Computed values

Q: What does r2SCAN give for CsRhS2 (C2/m)?
A: The cell volume per atom is 22.4 Å³/atom.

Q: What does HSE06 give for the (10-10) Mn2Ga2Ge surface (P-3m1) (3.5 Å thick layer)?
A: The net spin moment is 1.48 Bohr magnetons per atom.

Task: estimate the HSE12s result for a film, in (100) orientation, of RuCoNiAl (approximately 7 Å thick, with Ir on the outermost Al sites) (remark: doubtful).
Answer: work function 4.49 eV

Q: What does HISS give for the (110) NbNi2Al surface (P4/mmm) (13.7 Å thick layer)?
A: The work function is 4.43 eV.

Task: estimate the PBEsol result for the neutral aluminum vacancy (VAl) (site 2 of 2) in LaAg6Al6 (C2/m) (simulation box of 26 atoms).
Answer: electronic density of states near the Fermi level (within about 0.4 eV) 0.336 states/eV per atom

Task: estimate the r2SCAN result for Ga3Al2P2As3 (C2).
Answer: enthalpy of formation -0.56 eV atom⁻¹

Q: What does BEEF-vdW give for a neutral Zr-on-Zn antisite in ZrMoZn4 (F-43m) (24-atom cell) (remark: doubtful: the average over energy may be far from the value at the Fermi level itself, and can even change the other way)?
A: The electronic density of states near the Fermi level (within about 0.4 eV) is 0.632 states/eV per atom.

Task: estimate the MS2 result for a two-dimensional structure of WMoSe2Te2 (Cm) (number of layers: 3).
Answer: theoretical band-gap energy 1.07 eV

Q: What does SCAN+rVV10 give for silicon substituting for germanium (SiGe) in Sc3ZnAl3Ge2 (P31m) (sublattice concentration 1/6)?
A: The electronic density of states near the Fermi level (within about 0.4 eV) is 0.444 states/eV per atom.

Q: What does r2SCAN give for oxygen substituting for nitrogen (ON) (next to 1 Hf, 3 Nb and 2 Zr) in HfZrNb2N4 (P-1) (sublattice concentration 1/16)?
A: The unit-cell edge length a is 3.180 Å, the unit-cell parameter b is 5.498 Å, the lattice parameter c is 5.515 Å and the relative change in volume per atom is 0.284 %.

Task: estimate the r2SCAN result for Mg2ZnS2Te (Cmc21).
Answer: theoretical band-gap energy 3.17 eV

Task: estimate the r2SCAN+D3(BJ) result for the (010) Sr2ZnAl3 surface (Cm) (11.7 Å thick layer).
Answer: electronic density of states near the Fermi level (within about 0.2 eV) 0.562 states/eV per atom

Task: estimate the HSE06 result for a neutral P-on-S antisite (site 1 of 2) in La6SiP2S3 (C2/m) (36-atom cell).
Answer: electronic density of states near the Fermi level (within about 0.4 eV) 0.246 states/eV per atom

Task: estimate the LDA result for the (010) surface of FeNi5 (Cmmm) (5.2 Å film).
Answer: largest atomic spin magnetic moment 2.729 μB

Task: estimate the HSE06 result for the neutral nitrogen vacancy (VN) (site 5 of 8) in Y3In3Ga2N8 (Pm) (simulation box of 32 atoms).
Answer: theoretical largest gap near EF 1.071 eV and theoretical gap between the highest occupied and lowest unoccupied levels 0.000 eV

Task: estimate the r2SCAN+D3(BJ)-ATM result for Y2Rh2Zn (Immm).
Answer: enthalpy of formation -0.83 eV atom⁻¹